Simulation summary

Crystal	Space group	experimental value	Method	G-modulus [GPa]	Modulus of elasticity [GPa]
Cs₂AgNbSe₄	Fddd	-	r2SCAN	7	18
Sr4CaGe3	I4/mcm	-	r2SCAN	25	61
NbVP	Pnma	-	r2SCAN	122	311
Suzuki-type Na₆MnCl₈	-	-	r2SCAN	15	37
Mn₇F₁₆	R3̄	-	r2SCAN+U	26	69
LiZn₂GaSe₄	I4̄2m	-	r2SCAN	25	65
Hf₂InN	P6₃/mmc	-	r2SCAN	96	240
Cr₅Ga	Cmmm	-	r2SCAN	114	255
Cu₂MgSiS₄	I4̄2m	-	r2SCAN	32	86
Bi₂O₂(SO₄)	C2/c	-	r2SCAN	40	106
SrH2Cl4	Fdd2	-	r2SCAN	10	25
GdCo₃Si₂	Imma	-	r2SCAN	114	283
Rb₆AlSb₃	P2₁/m	-	r2SCAN	7	19
SnSiO₄	P3₁21	-	r2SCAN	17	43
MnGe₂Te₄	R3̄m	-	r2SCAN	16	40
beta-dialuminium titanium pentaoxide	Cmcm	Young's modulus 13 GPa	r2SCAN+rVV10	106	271